Fe6AlSi5 [Immm, #71] by r2SCAN meta-GGA => formation energy from the elements -0.30 eV/atom
Na3Mn2US6 [C2/m, #12] by r2SCAN meta-GGA => formation energy from the elements -1.44 eV/atom
UCr5P3 [P21/m, #11] by r2SCAN meta-GGA => formation energy from the elements -0.57 eV/atom
CoVTe4 [P2/m, #10] by r2SCAN+rVV10 => formation energy from the elements -0.26 eV/atom
RhPd2Cu5 [I4/mmm, #139] by r2SCAN meta-GGA => formation energy from the elements -0.03 eV/atom
Pu2AsS [R-3m, #166] by r2SCAN meta-GGA => formation energy from the elements -1.81 eV/atom
Tl2PbZnF6 [R-3] by r2SCAN meta-GGA => formation energy from the elements -2.29 eV/atom
LaPdPt2Ga2 [Cmmm, #65] by r2SCAN meta-GGA => formation energy from the elements -0.96 eV/atom
Y2RhAu [P4/mmm, #123] by r2SCAN meta-GGA => formation energy from the elements -0.86 eV/atom
CuAgAu4 [Cmmm, #65] by r2SCAN meta-GGA => formation energy from the elements 0.00 eV/atom
Nb12ZnAl3 [Pmmm, #47] by r2SCAN meta-GGA => formation energy from the elements -0.17 eV/atom
NaMnPaN3 [C2/m, #12] by r2SCAN meta-GGA => formation energy from the elements -1.09 eV/atom
SrMg2Cd4 [I4/mmm] by r2SCAN meta-GGA => formation energy from the elements -0.26 eV/atom
Na4ScRh3O8 [R-3m, #166] by r2SCAN meta-GGA => formation energy from the elements -1.78 eV/atom
TiSeS [P2/m] by r2SCAN+rVV10 => formation energy from the elements -1.41 eV/atom
CaRh2Al3 [Cmcm, #63] by r2SCAN meta-GGA => formation energy from the elements -0.83 eV/atom
Ba3Se2S [C2/c, #15] by r2SCAN+rVV10 => formation energy from the elements -2.41 eV/atom
Pt4Cu15Au [P4/mmm] by r2SCAN meta-GGA => formation energy from the elements -0.14 eV/atom
Ca2Zn7F18 [P-1] by r2SCAN meta-GGA => formation energy from the elements -2.90 eV/atom
Cd2VO3(PO4) [Cm] by r2SCAN meta-GGA => formation energy from the elements -2.16 eV/atom
Y3InS6 [Pnnm, #58] by r2SCAN meta-GGA => formation energy from the elements -1.99 eV/atom
MgHf(SO4)3 [R3c, #161] by r2SCAN meta-GGA => formation energy from the elements -2.11 eV/atom
LaN [Pmmn, #59] by r2SCAN meta-GGA => formation energy from the elements -1.52 eV/atom; vs experimental value: LaN (Fm-3m): formation enthalpy -1.56 eV/atom (298 K)
OsC3O3I2 [C2/m, #12] by r2SCAN+rVV10 => formation energy from the elements -0.66 eV/atom
Li3Ag2Cl6 [C2/m] by r2SCAN meta-GGA => formation energy from the elements -1.35 eV/atom
SrCrF5 [P21/c, #14] by r2SCAN+U => formation energy from the elements -3.55 eV/atom
MgTeO4 [Pbcn] by r2SCAN meta-GGA => formation energy from the elements -1.74 eV/atom
Li4PaO5 [I4/m, #87] by r2SCAN meta-GGA => formation energy from the elements -2.56 eV/atom
AgC3O2N4H3 [P-1, #2] by r2SCAN+rVV10 => formation energy from the elements -0.17 eV/atom
C12H8Ag2N8O6 [C2/c, #15] by r2SCAN+rVV10 => formation energy from the elements -0.02 eV/atom
YTi2Nb [P4/mmm] by r2SCAN meta-GGA => formation energy from the elements 0.12 eV/atom
Li4PdHfO6 [C2, #5] by r2SCAN meta-GGA => formation energy from the elements -2.20 eV/atom